First-principles data

## KBi3O4Cl2 [Amm2]
HSE results
net spin moment: 0.00 μB/atom

## PrB3O6 [C2/c]
r²SCAN results
heat of formation: -2.95 eV atom⁻¹

## KSbO2 [C2/c]
r2SCAN+rVV10 results
density: 4.43 g cm⁻³
energy relative to the most stable decomposition products: -34 meV atom⁻¹
cohesion energy: 4.05 eV atom⁻¹

## monoclinic LiYO2 [P2_1/c]
HSE results
calculated Eg: 5.79 eV

## potassium persulfate [P-1]
HSE results
electronic dielectric constant: 2.10
frequency of the lowest-lying optic mode at the zone centre: 60 cm^-1
ω_max(Γ) with LO–TO splitting: 1363 cm^-1

## NaMo6S8 [P-3]
r²SCAN results
remark: the magnetic order is undecided
max. atomic moment: 0.10 μ_B
saturation magnetization: 0.04 T
modulus of the electron spin polarization P(EF): 66 %
min(E_non-FM) − EFM: 3 meV per magnetic atom

## Zr2PTe2 [R-3m]
r2SCAN+rVV10 results
integrated solar absorptance A_sol of an optically flat surface: 57 %
−ε1/ε2 at 633 nm: 0.00
optical reflectivity at a wavelength of 633 nm: 39 %

## CsNdO2 [P6_3/mmc]
r²SCAN results
density: 6.34 g cm⁻³
energy relative to the most stable decomposition products: -66 meV atom⁻¹
expt.: CsNdO2 (β-RbScO2 type, P-6m2): density = 6.28 g/cm³ (powder)

## InSnCl3 [R-3]
optB86b-vdW results
net spin moment: 0.00 μB/atom

## baddeleyite-type titanium dioxide, temperature: 300
r²SCAN results
lattice thermal conductivity along the most conductive direction at 300 K (BTE, r2SCAN): 10.10 W m⁻¹ K⁻¹
direction-averaged phonon thermal conductivity of the isotopically pure crystal at 300 K from the Boltzmann transport equation with r2SCAN: 9.63 W m⁻¹ K⁻¹
fractional four-phonon contribution to the inverse lifetime of heat-carrying phonons at 300 K from Boltzmann transport theory at the r2SCAN level: 4 %
cutoff MFP giving half of the total lattice thermal conductivity at 300 K by the BTE with the r2SCAN meta-GGA: 12.9 nm

## Ag8O3 [P-3m1]
r²SCAN results
average volume per atom: 15.0 Å3/atom

## Cu2AsPS2 [C222_1]
HSE results
calculated Eg: 1.39 eV

## antimony trioxide [Pnma]
r2SCAN+rVV10 results
density: 5.61 g cm⁻³
energy relative to the most stable decomposition products: 20 meV atom⁻¹
cohesion energy: 4.26 eV atom⁻¹
expt.: Sb2O3 (phase not stated): density = 5.7 g/cm³ (powder, relative density of pigment), cohesive energy = 4.14 eV per atom (heats of formation)

## tantalum pentoxide [I4_1/amd]
r²SCAN results
net spin moment: 0.00 μB/atom

## KTbGeS4 [P2_1]
a switching path (energies and Berry phases in r2SCAN) results
theoretical polarization switching field: 10.5 MV/cm

## PdAu [P-6m2]
r²SCAN results
density: 15.51 g cm⁻³
energy relative to the most stable decomposition products: 63 meV atom⁻¹
cohesion energy: 3.81 eV atom⁻¹
density of states at the Fermi level: 0.57 per eV per atom

## ZnBe3I4Br4 [C2]
G₀W₀@r2SCAN (with r2SCAN's spin-orbit coupling added) results
calculated Eg^dir (G0W0+SOC): 5.87 eV
calculated direct QP gap minus fundamental QP gap (G_0W_0, SOC included): 0.25 eV

## LiGeSbTe3 [P3m1], gap: own, wavelength: 589, thickness: 500
r2SCAN+rVV10 with independent particles and r2SCAN+rVV10's gap results
difference in optical absorption threshold between polarizations: 0.01 eV
optical absorption coefficient α at 589 nm: 94.53 per μm
photovoltaic efficiency limit for an absorber thickness of 500 nm: 25.9 %
IPA optical dielectric constant: 27.48

## Re8RuAl2Si3 [P4/mmm]
r²SCAN results
density: 15.08 g cm⁻³
energy relative to the most stable decomposition products: 23 meV atom⁻¹
density of states at the Fermi level: 0.23 per eV per atom

## niobium oxyphosphate [Imm2]
r²SCAN results
energy release (−ΔE) for reaction with water ice: 0.00 eV per molecule

## CaMnCdP2 [P3m1]
r²SCAN results
calculated Eg: 1.00 eV

## YSbTe [P4/nmm]
LDA results
heat of formation: -1.19 eV atom⁻¹

## In2O2(CO3) [Cmcm]
HSE results
average volume per atom: 11.1 Å3/atom

## RaBa [P-6m2]
r²SCAN results
density: 4.33 g cm⁻³